{"formula": "ordered Ba0.1875Sr0.8125", "sg": "Amm2, No. 38", "xc": "r2SCAN", "electrons per atom (filled shells, Ba 5p)": 6.0, "band centre from the Fermi level (filled shells, Ba 5p) [eV]": -14.63}